Task: estimate the r2SCANh result for Ag4Ga4Se3S5 [P1] (remark: doubtful: it includes the strain energy of another functional's geometry).
Answer: mixing energy relative to AgGaS<sub>2</sub> and AgGaSe<sub>2</sub> in the Pna21 structure 5.416 meV/atom